HSE06+SOC run on Ag3SiF7 (space group Cm), electrons finished: Seebeck coefficient at 600 K and a carrier concentration of 1e+18 cm⁻³ = -520 μV/K, Seebeck coefficient at 600 K and a carrier concentration of 1e+19 cm⁻³ = -324 μV/K, Seebeck coefficient at 600 K and a carrier concentration of 1e+20 cm⁻³ = -144 μV/K
r²SCAN+SOC run on Cu2B2Se3S (space group C2), conduction-band electrons finished: Seebeck coefficient at 600 K and a carrier concentration of 1e+18 cm⁻³ = -523 μV/K, Seebeck coefficient at 600 K and a carrier concentration of 1e+19 cm⁻³ = -330 μV/K, Seebeck coefficient at 600 K and a carrier concentration of 1e+20 cm⁻³ = -173 μV/K, Seebeck coefficient at 600 K and a carrier concentration of 1e+21 cm⁻³ = -71 μV/K
r²SCAN+SOC run on SrAgSF (space group P4/nmm), holes in the valence band finished: Seebeck coefficient at 600 K and a carrier concentration of 1e+18 cm⁻³ = 713 μV/K, Seebeck coefficient at 600 K and a carrier concentration of 1e+19 cm⁻³ = 515 μV/K, Seebeck coefficient at 600 K and a carrier concentration of 1e+20 cm⁻³ = 317 μV/K, Seebeck coefficient at 600 K and a carrier concentration of 1e+21 cm⁻³ = 122 μV/K
r²SCAN+SOC run on CsTbS2 (space group P6_3/mmc), holes in the valence band finished: Seebeck coefficient at 600 K and a carrier concentration of 1e+18 cm⁻³ = 683 μV/K, Seebeck coefficient at 600 K and a carrier concentration of 1e+19 cm⁻³ = 485 μV/K, Seebeck coefficient at 600 K and a carrier concentration of 1e+20 cm⁻³ = 292 μV/K, Seebeck coefficient at 600 K and a carrier concentration of 1e+21 cm⁻³ = 131 μV/K
HSE06+SOC run on Ca4Ta6O19 (space group I23), conduction-band electrons finished: Seebeck coefficient at 600 K and a carrier concentration of 1e+18 cm⁻³ = -528 μV/K, Seebeck coefficient at 600 K and a carrier concentration of 1e+19 cm⁻³ = -332 μV/K, Seebeck coefficient at 600 K and a carrier concentration of 1e+20 cm⁻³ = -151 μV/K, Seebeck coefficient at 600 K and a carrier concentration of 1e+21 cm⁻³ = -42 μV/K
HSE06+SOC run on AgAl5Te8 (space group P-42m), holes in the valence band finished: Seebeck coefficient at 600 K and a carrier concentration of 1e+18 cm⁻³ = 692 μV/K, Seebeck coefficient at 600 K and a carrier concentration of 1e+19 cm⁻³ = 494 μV/K, Seebeck coefficient at 600 K and a carrier concentration of 1e+20 cm⁻³ = 296 μV/K, Seebeck coefficient at 600 K and a carrier concentration of 1e+21 cm⁻³ = 108 μV/K
r²SCAN+SOC run on B8O (space group Cm), holes in the valence band finished: Seebeck coefficient at 600 K and a carrier concentration of 1e+18 cm⁻³ = 542 μV/K, Seebeck coefficient at 600 K and a carrier concentration of 1e+19 cm⁻³ = 348 μV/K, Seebeck coefficient at 600 K and a carrier concentration of 1e+20 cm⁻³ = 188 μV/K, Seebeck coefficient at 600 K and a carrier concentration of 1e+21 cm⁻³ = 131 μV/K
r²SCAN+SOC run on As2Te2Se (space group R-3m), holes in the valence band (remark: The undoped crystal's own electrons and holes change the coefficient by 10 μV/K or more up to 10¹⁸ per cm³ at 600 K and up to 10¹⁹ at 900 K, and the second set's often at heavier doping and lower temperature too. Those values, of which some even have their sign reversed, hang on the gap, and on giving electrons and holes the same relaxation time. r2SCAN usually makes a gap too narrow. HSE06 gives these bands a gap of 0.62 eV) finished: Seebeck coefficient at 600 K and a carrier concentration of 1e+18 cm⁻³ = 342 μV/K, Seebeck coefficient at 600 K and a carrier concentration of 1e+19 cm⁻³ = 438 μV/K, Seebeck coefficient at 600 K and a carrier concentration of 1e+20 cm⁻³ = 254 μV/K, Seebeck coefficient at 600 K and a carrier concentration of 1e+21 cm⁻³ = 104 μV/K
HSE06+SOC run on AgAsO3 (space group R-3), electrons finished: Seebeck coefficient at 600 K and a carrier concentration of 1e+18 cm⁻³ = -428 μV/K, Seebeck coefficient at 600 K and a carrier concentration of 1e+19 cm⁻³ = -236 μV/K, Seebeck coefficient at 600 K and a carrier concentration of 1e+20 cm⁻³ = -82 μV/K
HSE06+SOC run on Ba2Ga2SiO7 (space group P2_1), holes in the valence band (remark: The holes are so heavy that they may hop rather than move in bands, which the calculation assumes) finished: Seebeck coefficient at 600 K and a carrier concentration of 1e+18 cm⁻³ = 770 μV/K, Seebeck coefficient at 600 K and a carrier concentration of 1e+19 cm⁻³ = 572 μV/K, Seebeck coefficient at 600 K and a carrier concentration of 1e+20 cm⁻³ = 373 μV/K, Seebeck coefficient at 600 K and a carrier concentration of 1e+21 cm⁻³ = 167 μV/K
r²SCAN+SOC run on Ag2CuVTe4 (space group P-42m), holes in the valence band (remark: The undoped crystal's own electrons and holes change the coefficient by 10 μV/K or more up to 10¹⁸ per cm³ at 600 K and up to 10¹⁹ at 900 K, and the second set's often at heavier doping and lower temperature too. Those values hang on the gap, and on giving electrons and holes the same relaxation time. r2SCAN usually makes a gap too narrow) finished: Seebeck coefficient at 600 K and a carrier concentration of 1e+18 cm⁻³ = 452 μV/K, Seebeck coefficient at 600 K and a carrier concentration of 1e+19 cm⁻³ = 374 μV/K, Seebeck coefficient at 600 K and a carrier concentration of 1e+20 cm⁻³ = 201 μV/K, Seebeck coefficient at 600 K and a carrier concentration of 1e+21 cm⁻³ = 76 μV/K
r²SCAN+SOC run on HfPN3 (space group C2/c), electrons finished: Seebeck coefficient at 600 K and a carrier concentration of 1e+18 cm⁻³ = -679 μV/K, Seebeck coefficient at 600 K and a carrier concentration of 1e+19 cm⁻³ = -481 μV/K, Seebeck coefficient at 600 K and a carrier concentration of 1e+20 cm⁻³ = -284 μV/K, Seebeck coefficient at 600 K and a carrier concentration of 1e+21 cm⁻³ = -93 μV/K
r²SCAN+SOC run on Ti2SnO6 (space group P-31m), conduction-band electrons finished: Seebeck coefficient at 600 K and a carrier concentration of 1e+18 cm⁻³ = -632 μV/K, Seebeck coefficient at 600 K and a carrier concentration of 1e+19 cm⁻³ = -434 μV/K, Seebeck coefficient at 600 K and a carrier concentration of 1e+20 cm⁻³ = -242 μV/K, Seebeck coefficient at 600 K and a carrier concentration of 1e+21 cm⁻³ = -92 μV/K
HSE06+SOC run on CN (space group Pnnm), holes in the valence band finished: Seebeck coefficient at 600 K and a carrier concentration of 1e+18 cm⁻³ = 536 μV/K, Seebeck coefficient at 600 K and a carrier concentration of 1e+19 cm⁻³ = 339 μV/K, Seebeck coefficient at 600 K and a carrier concentration of 1e+20 cm⁻³ = 156 μV/K, Seebeck coefficient at 600 K and a carrier concentration of 1e+21 cm⁻³ = 42 μV/K
r²SCAN+SOC run on Cu2WTe4 (space group I-42m), conduction-band electrons (remark: The undoped crystal's own electrons and holes change the coefficient by 10 μV/K or more up to 10¹⁸ per cm³ at 600 K and up to 10¹⁹ at 900 K, and the second set's often at heavier doping and lower temperature too. Those values, of which some even have their sign reversed, hang on the gap, and on giving electrons and holes the same relaxation time. r2SCAN usually makes a gap too narrow. HSE06 gives these bands a gap of 0.95 eV) finished: Seebeck coefficient at 600 K and a carrier concentration of 1e+18 cm⁻³ = -484 μV/K, Seebeck coefficient at 600 K and a carrier concentration of 1e+19 cm⁻³ = -512 μV/K, Seebeck coefficient at 600 K and a carrier concentration of 1e+20 cm⁻³ = -326 μV/K, Seebeck coefficient at 600 K and a carrier concentration of 1e+21 cm⁻³ = -169 μV/K
HSE06+SOC run on BaSr2ZrO5 (space group Immm), holes in the valence band finished: Seebeck coefficient at 600 K and a carrier concentration of 1e+18 cm⁻³ = 811 μV/K, Seebeck coefficient at 600 K and a carrier concentration of 1e+19 cm⁻³ = 612 μV/K, Seebeck coefficient at 600 K and a carrier concentration of 1e+20 cm⁻³ = 414 μV/K, Seebeck coefficient at 600 K and a carrier concentration of 1e+21 cm⁻³ = 216 μV/K